DFT results

* PaAl3 intermetallic (No. 221), compare: structure: LDA against the same structure relaxed again LDA energy above the lower-energy polymorph in the trial report 15 meV per atom